First-principles data

| Formula | System | Method | Remark | Result |
|---|---|---|---|---|
| CH2C(CH)N* → CH2CN* + CH* on the Al/Cu-terminated η2-CuAl(001) surface, indexed with b < c < a | - | rev-vdW-DF2 | not checked against measurements; the surface itself rearranges | reaction energy relative to isolated adsorbed species, without coadsorbate interactions -0.06 eV |
| HCOOH* → HCOO* + H* on Ir(211) precovered with 9.1 CO/nm² | lateral cell area: 1.09 nm² | RPBE//rev-vdW-DF2 | not checked against measurements | reaction energy relative to isolated adsorbed species, without coadsorbate interactions -0.20 eV |
| Si3H8* dissociation to SiH3SiH2SiH2* + H* on the (111) face of Si-terminated CoSi2 carrying 3.6 CO per nm² | lateral cell area: 1.12 nm² | r²SCAN+rVV10//rev-vdW-DF2 | not checked against measurements | reaction energy relative to isolated adsorbed species, without coadsorbate interactions -0.90 eV |
| α-quartz SiO2(10-10) with 7.6 vicinal silanols per nm² | etch step (*O)SiF3 + HF(g) → *OH + SiF4(g) (HF breaking the last Si-O back bond, with a neighbouring group of the surface as the proton's relay; once the site has reacted with 2 HF), 1.31 nm² cell | r²SCAN+rVV10 | not checked against measurements; other bonds change too | relative energy of the separated products (separated reactants = 0) 0.03 eV; reaction energy from separated reactants to adsorbed products -0.37 eV |